ordered Sn₀.₃Ge₀.₃Si₀.₄ [Cm, no. 8], neutral native Ge interstitial, 30-atom supercell, referenced to the pure elements by DFT-LDA (remark: doubtful: it includes the strain energy of another functional's geometry) -> formation energy 2.64 eV
ZrSHBr, neutral S-on-Br antisite in a sheet, 48-atom supercell, referenced to the pure elements by GGA-PBEsol -> formation energy 1.06 eV
Ga₇P₃As₃Sb [Cm, no. 8], neutral P vacancy (site 3 of 3), 42-atom supercell, referenced to the pure elements by MS-B86bl (remark: doubtful: it includes the strain energy of another functional's geometry) -> formation energy 3.24 eV
Y₆Ga₂Al [P6̄2m, no. 189], neutral Y vacancy (12-fold site), 27-atom supercell, referenced to the pure elements by GGA-PBEsol -> formation energy 1.24 eV
Ta₃NbC [P1̄, no. 2], neutral Ta vacancy (site 2 of 3), 30-atom supercell, referenced to the pure elements by MACE-MPA-0 (machine-learned potential) -> formation energy 4.08 eV
Cd₆S₅Se [C222, no. 21], neutral Se-on-S antisite (site 2 of 3), 24-atom supercell, referenced to the pure elements by PET-OMat-S (machine-learned potential) -> formation energy 0.08 eV
Ca2PtPd3Ga4 [P-4m2], neutral Ga-on-Pd antisite (4-fold site), 30-atom cell, from the pure elements by r²SCAN (remark: doubtful: it includes the strain energy of another functional's geometry) -> formation energy 1.06 eV
CaPt₃B [P6̄m2, no. 187], neutral Ca-on-Pt antisite, 30-atom supercell, referenced to the pure elements by r2SCAN+SOC (remark: doubtful: it includes the strain energy of another functional's geometry) -> formation energy 1.94 eV